Computed values

formula  system  functional  remark  result
amorphous InGaZnO_x (In/Ga/Zn molar ratio 5/1/6)  In atom (neighbours O at 2.06, 2.09, 2.22, 2.23 and 2.35 Å; nearest metal Zn at 3.26 Å; 2.27 Å from the defect) at an O vacancy (charge +1; the missing O was bonded to 4 In; nearest metals In at 1.7 Å, In at 2.2 Å, In at 2.3 Å, In at 2.4 Å and Zn at 3.7 Å)  HSE06 on r2SCAN geometries  a learned potential made the glass; it may ionize in a larger cell; this form is never the stable one in HSE06  net s spin on the atom (in its PAW sphere) 0.009 electrons; net p spin on the atom (in its PAW sphere) -0.001 electrons; net d spin on the atom (in its PAW sphere) 0.000 electrons
amorphous InGaZnO$_{4}$  O atom (neighbours Zn at 1.90 Å (which has 3 O), Zn at 2.00 Å (4 O), Zn at 2.01 Å (4 O), In at 2.18 Å (6 O)), defect-free, melt-quenched sample 8, broadened by 1 eV, energy scale aligned to the experimental peak of ZnO  r2SCAN with half a core hole  such values missed their lab check; a learned potential made the glass  onset of the O K-edge absorption (where the cross-section reaches 0.25 Mb) 531.90 eV; centroid of the O K-edge absorption (over 528 to 548 eV) 538.87 eV; peak energy of the O K-edge absorption (1st of 3 peaks) 533.5 eV; peak energy of the O K-edge absorption (2nd of 3 peaks) 537.4 eV; peak energy of the O K-edge absorption (3rd of 3 peaks) 543.5 eV
the asymmetric 113° grain boundary (-1 0 2)/(0 2 -1) in MnP-type NiSi  -  r2SCAN + Landauer transport  this method missed its lab check on pure metals' clean boundaries  specific resistance 2.16 fΩ m²; mean electron reflection probability (incident from the (-1 0 2) grain) 55.5 %; mean electron reflection probability (incident from the (0 2 -1) grain) 54.5 %; Landauer conductance per area 0.2546 ×10¹⁵ S/m²
gaseous InH(NMe2)  name: (dimethylamido)hydridoindium  ωB97M-V without VV10//ωB97X-D3(BJ)  not checked against measurements  mean static electronic polarizability 12.3 Å³
SiF$_{2}$ on W(110)  -  RPBE//rev-vdW-DF2  the same calculation in rev-vdW-DF2 missed its lab check on binding energies  harmonic free energy of adsorption at 10 Pa (200 °C) -0.72 eV; harmonic free energy of adsorption at 10 Pa (300 °C) -0.46 eV; harmonic free energy of adsorption at 10 Pa (400 °C) -0.21 eV
Al(acac) adsorbed on Al-terminated θ-CuAl2(001)  acac: acetylacetonate  rev-vdW-DF2  the surface itself rearranges  shortest bond from adsorbate Al to surface Al 2.65 Å; shortest bond from adsorbate C to surface Al 2.11 Å; shortest bond from adsorbate O to surface Al 1.86 Å; longest C-C bond length within the adsorbate 1.52 Å; longest Al-O bond length within the adsorbate 1.90 Å; longest C-O bond length within the adsorbate 1.51 Å
HF adsorbed on α-cristobalite SiO2(101) with 4.9 Si-CH3 per nm²  coverage 0.61 per nm², intact  HSE06-D3//r2SCAN+rVV10  not checked against measurements  adsorption energy (negative if bound) -0.38 eV
the reaction NH3* → NH2* + H* on Mo(110) precovered with 12.5 CO per nm²  1.12 nm² cell  harmonic transition-state theory on RPBE//rev-vdW-DF2  the products may have a lower form, or attract  log10 of the backward rate constant in s⁻¹ (300 °C, per site at unit coverages) 6.0
amorphous InGaZnO_x (In/Ga/Zn molar ratio 3/1/2)  O atom (bonded to 3 In and 1 Zn; 2.66 Å from the defect) at an O vacancy (charge +2; the missing O was bonded to 3 In and 1 Ga; nearest metals Ga at 2.2 Å, In at 2.3 Å, In at 2.4 Å, In at 2.5 Å and Zn at 3.2 Å)  r²SCAN  such values missed their lab check; a learned potential made the glass  quadrupole coupling C_Q of ¹⁷O -1.79 MHz; field-gradient asymmetry η 0.66
polar Pca2₁ phase of HfO$_{2}$ with 6.25 cat.% Eu and compensating vacancies on 1.56% of O sites  zero external stress, random alloy modelled by one Hf$_{30}$Eu$_{2}$O$_{63}$ SQS  r2SCAN+rVV10  not checked against measurements  mean optical permittivity 4.69
Si  interstitial C adjacent to a substitutional S atom (C$_{\mathrm{i}}$–S$_{\mathrm{Si}}$), μ$_{tot}$(q = +1) = 1 μB, μ$_{tot}$(q = 0) = 0 μB  r²SCAN  the same atoms are lower as another defect; one charge would lose its carrier to a band; such barriers missed their lab check, and real ones can be far lower  Marcus capture barrier (electron capture at charge +1) 1.58 eV; classical capture barrier from the configuration-coordinate curves (hole capture at charge 0) 0.03 eV; Marcus capture barrier (hole capture at charge 0) 0.03 eV
gas-phase reaction [Ba(OtBu)2]2 → 2 Ba(OtBu)2  -  r2SCAN-D4//PBE0-D3(BJ)  not checked against measurements  dissociation enthalpy at 298 K 212.5 kJ/mol